Calculated properties

1. 6-atom bismuth cluster supported on hydroxylated α-Al2O3(0001) bearing 15.3 bridging OH per square nanometre, unreacted with the surface: rev-vdW-DF2 (remark: the same calculation in r2SCAN+rVV10 missed its lab check; the flat form isn't level) heaped or upright minus flat-lying energy difference -1.42 eV
2. Mg_6/m-HfO2(-111) with 2.3 terminal OH/nm² and 2.3 bridging OH/nm², unreacted with the surface: r2SCAN+rVV10 (remark: this method missed its lab check; the program warned about an electronic state; the flat form isn't level) heaped or upright minus flat-lying energy difference -0.25 eV
3. a 6-atom Au cluster on α-cristobalite SiO2(101) with 2.4 OSiMe3 and 2.4 OH per nm², unreacted with the surface: rev-vdW-DF2 (remark: the same calculation in r2SCAN+rVV10 missed its lab check; may include a change of the surface itself; an atom lies within the surface; the flat form may be barely stable, or a saddle; the flat form isn't level) heaped or upright minus flat-lying energy difference -0.60 eV
4. a 3-atom Pd cluster on bare rutile TiO2(110), unreacted with the surface: r2SCAN+rVV10 (remark: this method missed its lab check; depends on the slab's thickness) heaped or upright minus flat-lying energy difference 0.60 eV
5. supported Re_5 cluster on bare β-phase Mo2N(001), unreacted with the surface: r2SCAN+rVV10 (remark: this method missed its lab check; rests on an intact structure that is metastable against reacting with the surface; the slab's magnetism may be an artefact) heaped or upright minus flat-lying energy difference -1.06 eV
6. Au_2 cluster supported on a MoTe2 monolayer, unreacted with the surface: PBEsol (remark: the same calculation in r2SCAN+rVV10 missed its lab check) heaped or upright minus flat-lying energy difference 0.03 eV
7. supported Mg_6 cluster on bare β-phase Si3N4(0001), unreacted with the surface: r2SCAN+rVV10 (remark: this method missed its lab check; an atom lies within the surface; the surface is metastable, as it has a lower form; the flat form isn't level) heaped or upright minus flat-lying energy difference 0.90 eV
8. adsorbed rhenium cluster of 4 atoms on clean MgO(100), unreacted with the surface: r2SCAN+rVV10 (remark: this method missed its lab check) heaped or upright minus flat-lying energy difference 0.86 eV